Calculated properties

Crystal & Symmetry & Case & Theory & Remark & Result \\
\hline
P in place of Ni at the Σ = 7 (321) symmetric tilt grain boundary (tilt axis [-111]) in CsCl-type NiAl & - & substituting for Ni 1.3 Å from the boundary plane, one solute atom per 0.92 nm² & r2SCAN meta-GGA & not checked against measurements & bulk-to-segregation-site energy difference for the solute, substitutional in bulk NiAl as reference (negative = exothermic segregation) -1.14 eV \\
clean Al(111) & - & Cl atom (bonded to Al of the surface; Cl-surface Al 2.09 Å) of the adsorbed product of the step MoO2Cl* → MoO2* + Cl* (earlier: MoO2Cl2 dissociates at its bond to Cl), coverage 0.91 per nm² & PBEsol ΔSCF on r2SCAN+rVV10 geometries & not checked against measurements; the product may have lower forms & Cl 2p3/2 BE shift (after adding the work function of the surface without adsorbates, reference: Cl attached to Mo in MoO2Cl2 vapor) -3.22 eV \\
gamma-InSe & R3m & C on Se's site, on the 3a site with 3 In neighbours at a mean 2.65 Å & DD-RSH-CAM & - & 0–0 transition energy for electron capture starting from charge state 0 1.09 eV; Franck-Condon shift d_FC for capture of an electron by a center of charge 0 0.12 eV; PL peak position for radiative electron capture by the 0 charge state 0.97 eV; photoluminescence linewidth at 300 K for recombination of a conduction-band electron with the defect in charge state 0 0.18 eV \\
Cu(100), with half a layer of Cl in fourfold hollows (c(2×2)) & - & reaction BuSH → SBu* + H* (by S-H scission, on the surface's metal atoms; BuSH = butanethiol), 1.01 nm² cell, gas at 10 Pa & transition-state theory on r2SCAN+rVV10 & this method missed its lab check on sticking probabilities; assumes that the H is carried off; other bonds change too; with estimated vibrations & lg(r_net / s⁻¹) per site, competing pathways excluded, T = 150 °C -15.2; lg(r_net / s⁻¹) per site, competing pathways excluded, T = 250 °C -12.6; lg(r_net / s⁻¹) per site, competing pathways excluded, T = 350 °C -10.7; lg(r_net / s⁻¹) per site, competing pathways excluded, T = 450 °C -9.4 \\
amorphous InGaZnO4 with a low mass density of 5.24 g cm⁻³ & - & Zn atom (bonded to 4 O; 2.81 Å from the defect) at interstitial H (charge -1; as H on metal; nearest metals Ga at 1.6 Å, Zn at 2.4 Å, Zn at 2.4 Å, Zn at 2.8 Å and In at 3.0 Å) & r2SCAN meta-GGA & such values missed their lab check; a learned potential made the glass; usually not the lowest form at this charge & zinc-67 quadrupolar coupling C_Q 23.2 MHz; electric field gradient asymmetry parameter 0.62 \\
isolated system of one neutral oxygen atom and one neutral gold atom & - & lowest electronic state found, relative to the separate atoms & scalar-relativistic LDA & not checked against measurements & two-body interaction energy at 1.1 Å separation 32.54 eV; two-body interaction energy at 1.2 Å separation 16.98 eV; two-body interaction energy at 1.3 Å separation 7.538 eV; two-body interaction energy at 1.4 Å separation 1.973 eV; two-body interaction energy at 1.5 Å separation -1.161 eV; two-body interaction energy at 1.6 Å separation -2.796 eV \\
Y–Ce co-doped polar o-phase Hf0.5Zr0.5O2 (Pca2_1) with Y on 12.5% and Ce on 6.25% of cation sites, compensated by vacancies on 3.12% of O sites & - & stress-free, one quasi-random Hf13Zr13Y4Ce2O62 cell & HSE06 hybrid DFT & the polar phase is strongly distorted; a more distorted form of the stress-free polar phase is lower & mean strain-clamped static permittivity, electronic plus ionic 27.7; κ along the long axis a (static, fixed strain) 22.6; κ along b (static, fixed strain) 27.0; static relative permittivity ε_r along the polar c-axis at constant strain 33.3 \\
1 ML H(fcc)/Ru(0001) & - & O atom (in C2H2F3O2; bonded to C, and to 3 Ru of the surface) of reacted CF3COOH (turned into C2H2F3O2 (with H from the slab, on Ru)), coverage 0.99 per nm² & RPBE ΔSCF on r2SCAN+rVV10 geometries & not checked against measurements; other products may be lower & O 1s BE shift (after adding the work function of the surface without adsorbates, reference: O attached to C in CF3COOH vapor) -3.12 eV \\
Si & - & N(Si)–Au(Si), charge -1, spin 1/2, about Cs symmetry, nucleus: Si with 3 Si at 2.31 to 2.35 Å and 1 Au at 2.38 Å, 2.38 Å from the atom with the most spin, mean of 2 alike & PBEsol on HSE06 geometries & the isotropic part lacks core polarization & isotropic part of the ²⁹Si hyperfine tensor -75.2 MHz; anisotropic ²⁹Si hyperfine constant b (A∥ = a + 2b) -16.7 MHz \\
amorphous Si3N4 & - & one Ne atom, at one cell's lowest site, centred 2.7 Å from the nearest atom of the undisturbed glass, closest contact Ne to N 2.72 Å & PBE0-D3(BJ) on r2SCAN+rVV10 geometries & not checked against measurements; a learned potential made the glass & energy of solution from the gas phase (negative if energetically favourable) 0.19 eV \\
clean Rh(111) & - & surface Rh atom (bonded to 9 Rh, and to C of the adsorbate; 0.1 Å above the adsorbate-free surface's top heavy atom; one of 2 alike) beside intact adsorbed benzotriazole, coverage 1.01 per nm² & r2SCAN ΔSCF on r2SCAN+rVV10 geometries & its lab check passed, but had no case like this & binding energy E_b of the rhodium 3d5/2 level with respect to the Fermi energy after calibration to one experimental line 306.93 eV; Rh 3d5/2 binding energy shift relative to the substrate peak -0.29 eV; initial-state contribution to the Rh 3d5/2 core-level shift relative to the substrate peak -0.48 eV; final-state contribution to the Rh 3d5/2 core-level shift relative to the substrate peak 0.19 eV \\
non-crystalline Ga-Zn oxide of metal composition Ga:Zn = 5:1 & - & O atom (bonded to 3 Ga; 3.62 Å from the defect) at an O vacancy holding one H (charge +1; as H on metal; the missing O was bonded to 3 Ga; nearest metals Ga at 1.8 Å, Ga at 2.0 Å, Ga at 2.0 Å, Zn at 3.2 Å and Ga at 3.4 Å) & HSE06 on r2SCAN geometries & such values missed their lab check; a learned potential made the glass; includes a lasting rearrangement of the glass & oxygen-17 quadrupolar coupling C_Q 4.31 MHz \\